| Compound | System | Functional | Remark | Result |
|---|---|---|---|---|
| CO adsorbed on Mo(110) | slab area 1.12 × 10⁻¹⁴ cm² per cell | optB88-vdW//rev-vdW-DF2 | - | average binding energy per adsorbate at 12.5 per nm², with negative meaning bound -1.67 eV; average binding energy per adsorbate at 14.3 per nm², with negative meaning bound -1.59 eV |
| AlCl adsorbed on Cu(111) | slab area 0.9 × 10⁻¹⁴ cm² per cell | optB88-vdW//rev-vdW-DF2 | not checked against measurements; the surface itself rearranges; at best metastable in rev-vdW-DF2 | average binding energy per adsorbate at 13.3 per nm², with negative meaning bound -1.66 eV |
| C₆H₆ adsorbed on W(110) | slab area 1.78 × 10⁻¹⁴ cm² per cell | r2SCAN+rVV10//rev-vdW-DF2 | not checked against measurements; at best metastable in rev-vdW-DF2; a forced packing, past saturation | average binding energy per adsorbate at 3.4 per nm², with negative meaning bound -1.82 eV |
| an adlayer of cod on Rh(111) | 1.01 nm² cell, cod: 1,5-cyclooctadiene | rev-vdW-DF2 | not checked against measurements; a forced packing, past saturation | average binding energy per adsorbate at 4.0 per nm², with negative meaning bound -1.05 eV |